Within r2SCAN+rVV10, thallium phosphide (TlP) (space group P-3m1, trigonal) is found to have a ρ of 8.06 g cm⁻³, an energy relative to competing phases of 93 meV per atom, a crystal binding energy relative to isolated atoms of 2.90 eV per atom and an electronic density of states at the Fermi level N(EF) of 0.38 per eV per atom.

PbNi2SnO6 (space group R3) was studied in r2SCAN+U, where its ρ equals 7.81 g cm⁻³ and its energy relative to competing phases equals 17 meV per atom.

AuCrS2 (space group R-3m) was studied in r2SCAN+rVV10, where its ρ equals 6.86 g cm⁻³, its energy relative to competing phases equals -60 meV per atom and its crystal binding energy relative to isolated atoms equals 4.17 eV per atom.

TiPbCa2Si2O10 (space group P-1, triclinic) was studied in r²SCAN, where its ρ equals 4.68 g cm⁻³, its energy relative to competing phases equals 19 meV per atom and its crystal binding energy relative to isolated atoms equals 5.92 eV per atom.

Within r2SCAN+rVV10, Ga3Te2Se (space group Cmcm, orthorhombic) is found to have a ρ of 5.30 g cm⁻³ and an energy relative to competing phases of 9 meV per atom.

Within r2SCANh, Zn16Sn15O45(SeO3) (space group R3) is found to have a ρ of 6.84 g cm⁻³.

Hf4MgO9 (space group I-4, tetragonal) was studied in r²SCAN, where its ρ equals 9.30 g cm⁻³ and its crystal binding energy relative to isolated atoms equals 7.44 eV per atom.

Within r²SCAN, CaPoO3 (space group Pna21, orthorhombic) is found to have a ρ of 6.50 g cm⁻³, an energy relative to competing phases of 9 meV per atom and a crystal binding energy relative to isolated atoms of 4.57 eV per atom.